{"formula": "LaPtSb", "sg": "No. 186", "case": "La(i)^{0} center, pure-element reservoirs, 24-atom supercell", "xc": "optB88-vdW", "remark": "doubtful: it includes the strain energy of another functional's geometry", "formation energy [eV]": 3.30}